Computed values

According to r2SCAN, a neutral aluminum vacancy defect in TiTa5Al2C4 in No. 164 (calculated in a cell of 48 atoms) has a maximum host-atom displacement Δr_max of 0.087 Å.
According to r2SCAN, neutral interstitial boron in MgRh3B in No. 221 (calculated in a cell of 35 atoms) has a maximum host-atom displacement Δr_max of 0.314 Å.
At the r2SCAN level, a neutral boron interstitial in Ba2Pd3AgSb4 in No. 115 (calculated in a cell of 30 atoms) shows a maximum host-atom displacement Δr_max of 0.493 Å.
At the r2SCAN level, a neutral hydrogen interstitial in MnPd2Au in No. 123 (calculated in a cell of 32 atoms) shows a maximum host-atom displacement Δr_max of 0.065 Å.
According to r2SCAN, a neutral lanthanum-on-ruthenium antisite (7-fold site) in La8Ru3Pt2 in No. 2 (calculated in a cell of 26 atoms) has a maximum host-atom displacement Δr_max of 1.705 Å.
At the r2SCAN+D3(BJ) level, neutral interstitial selenium in Ta2W2S3Se5 in No. 6 (calculated in a cell of 24 atoms) (remark: doubtful: the cells may differ in a second way, such as a distortion that only some of them made, so their differences needn't come from the stated change) shows a maximum host-atom displacement Δr_max of 2.148 Å.
At the r2SCAN level, a neutral hydrogen interstitial in CrCo4 in No. 12 (calculated in a cell of 30 atoms) (remark: doubtful: the cells may be in different spin or electronic states, so their differences needn't come from the stated change) shows a maximum host-atom displacement Δr_max of 0.056 Å.
At the r2SCAN level, a neutral Ta interstitial in TaNb2MoGe8 in Pm (24-atom cell) shows a maximum host-atom displacement Δr_max of 0.380 Å.